Calculated properties

4H-SiC (space group P6_3mc), Ga–C defect pair (Ga_Si–C_i), 4H stacking, defect charge +1, Si site with 4×C at 1.89 to 1.90 Å plus C site with 4×Si at 1.89 Å by DFT-r2SCAN (remark: such values missed their lab check) → initial-state ΔBE(C 1s) vs. defect-free crystal (single atom at r = 4.0 Å from defect center) 0.60 eV